[r2SCAN meta-GGA] Ni1 P4 Si3 in I-42m: electronic contribution to the dielectric constant = 16.02, wavenumber of the softest optical phonon = 149 1/cm, maximum zone-center phonon frequency with LO-TO splitting = 519 1/cm, maximum refractive index n over all polarization directions = 4.08, average Ni BEC = -3.12 e
[r2SCAN meta-GGA] Bi1 Cd1 I1 Se2 in C2/m: electronic contribution to the dielectric constant = 9.46